Within HISS, RuMoSi₄C₆ (P3m1) is found to have a volume of 10.8 Å³ per atom.

Rb₂AgRhH₆ (P3̄m1) was studied in optB88-vdW, where its mean electron mass equals 0.80 electron masses.

Within DFT-PBEsol, Sr3Ga3Ge2SbO14 (P321) (+3% biaxial strain in the (0001) plane, other dimensions held) is found to have an energy relative to the unstrained cell of 15.36 meV/atom and a mean in-plane stress, positive in tension of 5.710 GPa.

Within DFT-PBEsol, LuZrZnCd (I4/mmm) is found to have an energy of formation of -0.21 eV per atom.